Calculated properties

According to r2SCAN+D4, Bi2SeO6 (No. 68) has an average volume per atom of 13.8 Å³/atom.
At the MACE-MPA-0 (machine-learned potential) level, Ag2Cu3 (No. 12) shows a modulus of rigidity (Hill average) of 27.02 GPa, an E_VRH of 74.78 GPa, a Poisson's ratio (Hill) of 0.384, a longitudinal wave velocity of the polycrystalline aggregate of 3.925 km/s, an aggregate shear-wave velocity VS of 1.705 km/s and an elastic Debye temperature θD of 235.0 K.
At the HSE06 level, BaSr2CaSe4 (P2/m) (on the lattice of BaSr2CaTe4) shows a theoretical Eg^dir of 2.926 eV.
According to r2SCAN+D3(BJ)-ATM, InAlGaP3 (Cc) (remark: doubtful: it includes the strain energy of another functional's geometry) has a formation energy per atom of -0.53 eV atom⁻¹.